We ran PBEsol on Sc$_{2}$CuGa$_{3}$ (P3m1) and found that its single-crystal elastic constant C33 is 147.8 GPa, its single-crystal elastic constant C44 is 80.27 GPa, its isotropic Poisson ratio (VRH) is 0.212, its longitudinal sound speed in the polycrystalline material is 5.586 km/s, its polycrystalline transverse sound velocity is 3.377 km/s and its Debye characteristic temperature from elastic data is 434.2 K.
When HfZrAl (P6$_{3}$/mmc) is calculated with rev-vdW-DF2, the single-crystal elastic constant C33 is 192.7 GPa, the single-crystal elastic constant C44 is 58.59 GPa, the maximum phonon frequency at Γ (simulation cell) is 291.7 cm^-1, the isotropic Poisson ratio (VRH) is 0.279, the longitudinal sound speed in the polycrystalline material is 4.766 km/s and the polycrystalline transverse sound velocity is 2.638 km/s.
When BaMo$_{3}$Te$_{3}$ (P6$_{3}$/m) is calculated with r2SCAN, the single-crystal elastic constant C33 is 172.7 GPa, the single-crystal elastic constant C44 is 37.55 GPa, the isotropic Poisson ratio (VRH) is 0.256, the longitudinal sound speed in the polycrystalline material is 3.554 km/s, the polycrystalline transverse sound velocity is 2.035 km/s and the Debye characteristic temperature from elastic data is 225.7 K.
When Mo$_{2}$V$_{3}$Co (R$\bar{3}$m) is calculated with PBEsol, the single-crystal elastic constant C33 is 408.8 GPa, the single-crystal elastic constant C44 is 62.16 GPa, the maximum phonon frequency at Γ (simulation cell) is 410.6 cm^-1, the isotropic Poisson ratio (VRH) is 0.354, the longitudinal sound speed in the polycrystalline material is 6.396 km/s and the polycrystalline transverse sound velocity is 3.037 km/s.